First-principles data

At the LAK on r2SCAN geometries level, an H atom (neighbours Zn at 1.62 Å (which has 3 O), Zn at 1.72 Å (4 O); nearest O at 2.89 and 3.06 Å) at an O vacancy holding two H (charge +2; as one H on metal and a hydroxyl; the missing O was bonded to 3 Zn; nearest metals Zn at 1.8 Å, Zn at 2.2 Å, Zn at 2.5 Å, Zn at 3.2 Å and In at 3.7 Å) in amorphous InGaZnO4 (cooled at 270 K/ps) (remark: such values missed their lab check, which had only other elements; a learned potential made the glass) shows a ²H NMR quadrupolar coupling parameter C_Q of 0.065 MHz and an EFG asymmetry parameter η of 0.46.